Crystal	Space group	Case	expt.	Theory	Remark	Result
LaYCu2	Fm-3m	copper-site gold (Au_Cu), sublattice concentration 1/16	-	DFT-PBEsol	-	density of states within about 0.4 eV of the Fermi level 0.889 states/eV per atom
V7Ru	Im-3m	neutral missing vanadium atom (Va_V) (next to 2 Ru and 6 V), 32-site supercell	-	r²SCAN+SOC	-	density of states within about 0.4 eV of the Fermi level 1.220 states/eV per atom
ScHf3N2	P-3m1	neutral oxygen at an interstitial site (O_i), 36-site supercell	-	DFT-HSE06	-	density of states within about 0.4 eV of the Fermi level 0.463 states/eV per atom
InGa	Cmmm	-	-	HISS	-	density of states within about 0.4 eV of the Fermi level 0.374 states/eV per atom
Ti3Ni	Pm-3n	titanium-site hafnium (Hf_Ti), sublattice concentration 1/24	-	DFT-r2SCAN	-	density of states within about 0.4 eV of the Fermi level 1.216 states/eV per atom
Cu9Zn2Ge	P4/mmm	zinc-site aluminum (Al_Zn), sublattice concentration 1/8	-	DFT-r2SCAN	-	density of states within about 0.4 eV of the Fermi level 0.275 states/eV per atom
rock-salt InAs	Fm-3m	-	-	DFT-HSE06	-	density of states within about 0.4 eV of the Fermi level 0.489 states/eV per atom
Ir2Co3	I4/mmm	Pd substituting for Ir, 1 in 10	-	r²SCAN-L	-	density of states within about 0.4 eV of the Fermi level 1.177 states/eV per atom; spin polarisation near the Fermi level -34.51 %; net spin moment of the cell 26.25 μB; largest spin moment on one atom 1.790 μB
VRuRh4	P2/m	-	-	DFT-HSE06	-	density of states within about 0.4 eV of the Fermi level 0.691 states/eV per atom
Be7FeCu8	Fd-3m	two solute atoms far from each other	-	HISS	doubtful: the run may have ended in a false, metastable or unconverged electronic or spin state	density of states within about 0.4 eV of the Fermi level 0.236 states/eV per atom; spin polarisation near the Fermi level -12.30 %; net spin moment of the cell 6.476 μB; largest spin moment on one atom 3.251 μB
Cr23C6	Fm-3m	-	-	DFT-PBEsol	-	density of states within about 0.4 eV of the Fermi level 0.836 states/eV per atom
WRuCo2	P4/mmm	neutral W-on-Ru antisite, 32-atom cell	-	TM	-	density of states within about 0.4 eV of the Fermi level 0.810 states/eV per atom
BaSb2	I41/amd	-	-	DFT-r2SCAN	-	density of states within about 0.4 eV of the Fermi level 0.448 states/eV per atom
TiCoNiCu	F-43m	-	-	HSEsol	-	density of states within about 0.4 eV of the Fermi level 0.343 states/eV per atom
HfTa2Nb2C5	C2/m	carbon-site nitrogen (N_C) (next to 1 Hf, 2 Nb and 3 Ta), sublattice concentration 1/15	-	DFT-r2SCAN	-	density of states within about 0.4 eV of the Fermi level 0.294 states/eV per atom
NiAs-type aluminium arsenide	P63/mmc	-	-	rMS-RPBEl	doubtful	density of states within about 0.4 eV of the Fermi level 0.188 states/eV per atom
YSc2O4	Cmcm	oxygen-site phosphorus (P_O) (next to 2 Sc and 2 Y), sublattice concentration 1/24	-	DFT (LDA)	-	density of states within about 0.4 eV of the Fermi level 0.202 states/eV per atom
Hf5Te4	I4/m	hafnium-site ruthenium (Ru_Hf) (12-fold site), sublattice concentration 1/15	-	DFT-r2SCAN	-	density of states within about 0.4 eV of the Fermi level 0.580 states/eV per atom
Ba2PtNi	R3m	neutral Ni vacancy, 28-atom cell	-	DFT-r2SCAN	-	density of states within about 0.4 eV of the Fermi level 0.733 states/eV per atom; spin polarisation near the Fermi level 0.23 %; net spin moment of the cell 0.876 μB; largest spin moment on one atom 0.211 μB
body-centered cubic wolfram	-	-	shear modulus 160 GPa (isotropic-solid value), Young's modulus 400 GPa (bulk), C11 501 GPa (bcc, single crystal, 298 K), C12 198 GPa (bcc, single crystal, 298 K), C44 152.7 GPa (single crystal, 293 K, ultrasonic)	DFT-HSE06	-	density of states within about 0.4 eV of the Fermi level 0.330 states/eV per atom; shear modulus (Hill average) 173.7 GPa; Young's modulus (Hill average) 443.8 GPa; elastic constant C11 584.8 GPa; elastic constant C12 205.5 GPa; elastic constant C44 163.9 GPa
LaZnAl	Imm2	-	-	DFT (LDA)	doubtful: the average over energy may be far from the value at the Fermi level itself, and can even change the other way	density of states within about 0.4 eV of the Fermi level 0.620 states/eV per atom
Mg3Y3PdCuAl	P3	neutral antisite aluminum on the magnesium sublattice (Al_Mg), 27-site supercell	-	DFT-HSE06	-	density of states within about 0.4 eV of the Fermi level 0.571 states/eV per atom
SrAu4Zn6	P-6m2	Cd substituting for Au (9-fold site), 25% Cd	-	r²SCAN+SOC	-	density of states within about 0.4 eV of the Fermi level 0.335 states/eV per atom
Ca2Ir4InGe3	P-4m2	-	-	DFT-r2SCAN	-	density of states within about 0.4 eV of the Fermi level 0.402 states/eV per atom
tantalum disulphide	-	sulfur-site bismuth (Bi_S) in a sheet, sublattice concentration 1/24	-	DFT-PBEsol	-	density of states within about 0.4 eV of the Fermi level 0.420 states/eV per atom
TaSn3S8	P2/m	neutral copper at an interstitial site (Cu_i), 24-site supercell	-	rVV10	-	density of states within about 0.4 eV of the Fermi level 0.211 states/eV per atom
Ca2Au3Ga4Al	P-4m2	neutral O interstitial, 30-atom cell	-	DFT-HSE06	-	density of states within about 0.4 eV of the Fermi level 0.338 states/eV per atom
Y2GaSi2	P4/mbm	Cu substituting for Ga, 1 in 6	-	HISS	-	density of states within about 0.4 eV of the Fermi level 0.268 states/eV per atom
Sc3PdAl3Si2	P31m	silicon-site tin (Sn_Si), sublattice concentration 1/6	-	AM05	doubtful: the average over energy may be far from the value at the Fermi level itself, and can even change the other way	density of states within about 0.4 eV of the Fermi level 0.440 states/eV per atom
Sc6PtTe2	P31m	neutral antisite platinum on the scandium sublattice (Pt_Sc) (11-fold site), 27-site supercell	-	DFT-PBEsol	-	density of states within about 0.4 eV of the Fermi level 0.986 states/eV per atom
NpNi2	C2/m	neptunium-site lanthanum (La_Np), sublattice concentration 1/12	-	DFT (LDA)	-	density of states within about 0.4 eV of the Fermi level 1.922 states/eV per atom; spin polarisation near the Fermi level 1.09 %; net spin moment of the cell 3.61 μB; largest spin moment on one atom 2.902 μB
MgScIrNi	F-43m	iridium-site gold (Au_Ir), sublattice concentration 1/8	-	r²SCAN+rVV10	-	density of states within about 0.4 eV of the Fermi level 0.445 states/eV per atom